First-principles data

Compound; Symmetry; System; Method; Remark; Result
Zn on Hf's site near the interface of amorphous HfO2 on amorphous InGaZnO4; -; 0.5 Å into the amorphous HfO2 from interface 2, at a site bonded to 8 O; DFT-HSE06; one site in one model; "total spin magnetization in charge state 0 0.00 Bohr magnetons; closest-neighbor bond length of the Zn atom, to O, charge state 0 1.965 Å; intrinsic atomic orbital charge, Zn atom, q = 0 1.52 e"
bare monoclinic HfO2(001); -; "C atom (bonded to H, 2 C and Ru; one of 4 alike) of intact adsorbed Ru(EtCp)2, coverage 0.95 per nm²"; PBEsol ΔSCF on r2SCAN+rVV10 geometries; "its lab check passed, but had no case like this; the surface is metastable, as it has a lower form; partly dissociated, with a bond stretched by over 18%; a bond of the surface opens"; C 1s core-level binding energy (CLBE, from the surface's pre-adsorption vacuum level, aligned to one measured peak) 290.41 eV
H transfer from NH3* to Me-amd* to form HMe-amd* and NH2* on Co(0001); -; HMe-amd: N,N'-dimethylacetamidine, Me-amd: N,N'-dimethylacetamidinate; optB88-vdW//rev-vdW-DF2; not checked against measurements; surface reaction energy ΔE, each adsorbate in its own cell 0.39 eV
adsorbed AlH(CH3)2 → adsorbed Al(CH3)2 + adsorbed H on Al/Sc-terminated Al3Sc(111) bearing 2.5 acac ligands per nm²; -; 2.03 nm² cell, acac: acetylacetonate; r2SCAN+rVV10//rev-vdW-DF2; "the same calculation in rev-vdW-DF2 missed its lab check on clean surfaces' barriers; the layer rearranges into a higher form than its reference, and a lower one may exist; the clean surface was searched harder than the layer; it binds differently on the clean surface; the clean surface's cell may differ in width"; ΔE_TS relative to the clean surface (gas-phase reference for both) 0.76 eV
amorphous InGaZnO4 with 6.9 OH/nm²; -; loss peak (mostly the umbrella of CH3 bonded to Al) in the infrared difference spectrum (after less before, reacting groups only, field normal to the surface, 20 cm-1 line width) of the step O-AlMe(OiPr)* + H2O → O-Al(OH)(OiPr)* + CH4 (earlier: AlMe2(OiPr) monomer binds at O-H and loses Me as CH4), 1.2 nm² cell; r2SCAN+rVV10; "not checked against measurements; one small patch, and a learned potential made the glass; the product may have lower forms"; lost infrared intensity, normalised to one cell and quoted for a single line of matching height 20 km/mol
TiF3* on Si/Ti-terminated Ti5Si3(0001); -; -; detailed balance with unit sticking on RPBE//rev-vdW-DF2; "the same calculation in rev-vdW-DF2 missed its lab check on binding energies; the program warned about an electronic state"; "log10 k_des (s⁻¹) at 200 °C -7.1; log10 k_des (s⁻¹) at 300 °C -2.7; log10 k_des (s⁻¹) at 400 °C 0.3"
Hf0.5Zr0.5O2 in the polar orthorhombic Pca2_1 structure with La replacing 6.25% and Y replacing 6.25% of the cations, charge-balanced by vacancies on 3.12% of the O sites; -; stress-free, one quasi-random Hf14Zr14La2Y2O62 cell; DFT-r2SCAN; not checked against measurements; ε_∞ (mean) 4.73
clean 4H-SiC (11-20); -; C atom (bonded to H and 2 C, and to Si of the surface) of intact adsorbed acetylacetone (enol), coverage 0.93 per nm²; r2SCAN ΔSCF on r2SCAN+rVV10 geometries; "not checked against measurements; at best metastable, as a reacted form is lower"; "chemical shift ΔE_b of the C 1s photoelectron line, taking C attached to H and 2 other C in gaseous acetylacetone as zero -1.11 eV; initial-state part of the C 1s shift (relative to C bonded to H and 2 C in gaseous Hacac) 0.90 eV; final-state (screening) part of the C 1s shift (relative to C bonded to H and 2 C in gaseous Hacac) -2.01 eV"
rutile germania; P4_2/mnm, #136; Cr atom occupying a Ge lattice site (Cr_Ge), charge 0, spin 1, about D2h symmetry, nucleus: Ge with 6 O at 1.87 to 1.91 Å, 3.43 Å from the atom with the most spin, mean of 4 alike; r2SCAN on HSE06 geometries; -; "⁷³Ge NQCC (eQV_zz/h) 16.3 MHz; Voronoi spin population of the atom 0.003 electrons"
osmium; P6_3/mmc, #194; Re_Os at the (0001) I2 stacking fault; RPBE on r2SCAN geometries; not checked against measurements; "E_seg at the site nearest the fault plane, negative for binding 0.045 eV; ΔE_seg (most favorable site near the fault, negative = segregation favored) -0.011 eV"
diamond-cubic Ge; Fd-3m; Bi on Ge's site next to C on Ge's site, at the measured lattice, charge 0, spin 1/2, about C3v symmetry, nucleus: Ge with 3 Ge at 2.43 Å and 1 Bi at 2.72 Å, 4.47 Å from the atom with the most spin, mean of 3 alike; PBEsol on HSE06 geometries; -; Voronoi spin population of the atom 0.059 electrons
bare tetragonal SrTiO3(001), TiO2-ended; -; ordered monolayer of the sulfonic acid C4H10O3S (R-SO3H → RSO3* + H*, R = butyl, H* on a surface anion), 4.95 molecules per nm², 3 per cell; BEEF-vdW on rev-vdW-DF2 geometries; not checked against measurements; per-molecule reaction energy ΔE_r (from the uncoated surface and gaseous reactant, ΔE_r < 0 favorable) -1.79 eV
loss of one H atom from adsorbed CHCHCHCHCH to the Rh(100) surface, leaving CHCHCCHCH* and H*; -; -; rev-vdW-DF2; -; "C-H bond length in the transition state (breaking bond) 1.53 Å; magnitude of the imaginary frequency at the transition state in the rigid-slab approximation 736 1/cm; net Bader charge of the adsorbate at the transition state -0.54 e; change in forward activation energy on including zero-point energy -0.10 eV"
Cl adatom on freestanding 1L-WS2 (2H, biaxial strain ε = +2%); -; -; DFT-HSE06; such sites, shapes and spins missed their lab check; "net magnetic moment from spin at q = +1 0.0 Bohr magnetons; shortest Cl–S bond length, charge state +1 2.01 Å; Cl height above the top atomic layer in charge state +1 1.88 Å; atomic charge of Cl by Bader partitioning, total charge +1 -0.15 e; net magnetic moment from spin at q = 0 1 Bohr magnetons; shortest Cl–S bond length, charge state 0 2.49 Å"
excess bromine atom in a-TiSi; -; in one cell, at the highest saddle of the easiest endless path, with nearby atoms Ti 2.40, Ti 2.42, Ti 2.47, Ti 2.68, Ti 3.00 Å away, without zero-point energy; RPBE on rescaled r2SCAN geometries; "not checked against measurements; a saddle's energy may be too low, if the glass itself settled; for H in metallic glasses such barriers are mostly above the measured ones; a learned potential made the glass"; permeation activation energy (per atom, referenced to gas-phase Br2) 3.99 eV
h-boron nitride; -; Mg–N complex (Mg_B–N_B), at the measured lattice, charge -1, atom: Mg with 4 N at 1.89 to 2.24 Å, part of the defect; HSE06 ΔSCF on r2SCAN geometries; "such values missed their lab check, which had only other elements; the frozen core may make Mg's shifts 10 to 20% too large"; Mg 2p core-level binding energy shift relative to substitutional Mg on the B site in charge state -1 0.28 eV
platinum dialuminide; Fm-3m, #225; fluorite-type structure, under a constant hydrostatic tension of 2 GPa, in tension along [111], other stresses relaxed, stress and strain counted from the hydrostatic state; DFT-r2SCAN; -; true axial stress σ_t under 15% tensile strain 13.5 GPa
gas-phase oxidative addition of HI to RuCl2(CO)2 to form RuHCl2I(CO)2; -; -; ωB97X-D3(BJ); -; "Hirshfeld partial charge on the Ru atom of the first reactant 0.47 e; bond distance d(I–H) (reactant 2, reacting bond) 1.61 Å; MBO of the reacting I–H bond in reactant 2 0.99; I Hirshfeld charge (reactant 2) -0.06 e"
rhodium aluminide; Pm-3m, #221; Li diffusion via vacancies, on Rh's site, paired with a vacancy of Rh, rich limits set by the pure elements or spontaneous vacancies, ignoring other compounds; PBEsol on r2SCAN geometries; "the same calculation in r2SCAN missed its lab check; an upper bound; diffusion in real samples may be far faster"; "activation energy of diffusion with equilibrium vacancies, Rh-rich 5.39 eV; activation energy of diffusion with equilibrium vacancies, Al-rich 3.45 eV"
amorphous HfOF2; -; reaction Hf* + 4 F* + HCOOH(g) → Hf vacancy + HfF3(HCOO)(g) + HF(g) at a top Hf atom (originally bonded to 6 F), 1.39 nm² cell; RPBE//r2SCAN+rVV10; "r2SCAN+rVV10 missed its lab check on which materials etch; one site of one small amorphous model"; energy of the overall reaction per atom removed 1.17 eV
CH3CH(CH3)OH on iridium(111) with a Me-amd precoverage of 2.5 per nm²; -; 1.61 nm² cell, Me-amd: N,N'-dimethylacetamidinate; rev-vdW-DF2; -; "longest intra-adsorbate C-C bond length 1.53 Å; carbon–oxygen bond length in the adsorbate 1.44 Å"
otherwise H-terminated Si(110); -; "band of the antisymmetric deformation of SiH3 bonded to Ge (mixed with the antisymmetric deformation of SiH3 bonded to Si; 2 modes per cell) at the reacting site after the step Si2H6(g) → SiH3* + SiH3* (at two bonded surface atoms (bare Si and bare Ge)), 1.3 nm² cell"; DFT-PBEsol; "not checked against measurements; the product may have lower forms; rough, from few k-points"; sum of the two in-plane components of the infrared intensity per cell 89 km/mol
TaN; Fm-3m; free-standing 1.87 nm thick (110) film, 12 atomic layers; RPBE on rescaled r2SCAN geometries; -; "largest atomic moment, m_max 0.29 Bohr magnetons; algebraically smallest magnetic moment on any atom (largest moment defined as positive) -0.01 Bohr magnetons; summed site magnetic moments Σm_i per 24-atom cell 0.65 Bohr magnetons"
bare anatase TiO2(101) slab; -; ordered monolayer of the thiol C6H6S (R-SH → RS* + H*, R = phenyl, H* on a surface anion), 5.17 molecules per nm², 2 per cell; r2SCAN+rVV10 on rev-vdW-DF2 geometries; "not checked against measurements; not every molecule is bonded to the surface; protons moved, so the layer isn't quite the equation's product"; per-molecule reaction energy ΔE_r (from the uncoated surface and gaseous reactant, ΔE_r < 0 favorable) -0.88 eV